{"formula": "C vacancy near the SiO2/4H-SiC(0001) and (000-1) interfaces", "case": "4H-SiC(000-1) C face against SiO2, interface 2, 3.1 Å into the 4H-SiC, 4 Si nearest neighbours", "xc": "HSE06", "remark": "one site in one model; the carrier is trapped on other atoms nearby; this method missed its lab check", "transition level above valence band of amorphous SiO2 (0/-1) [eV]": 4.96, "transition level below conduction band of amorphous SiO2 (0/-1) [eV]": 2.52}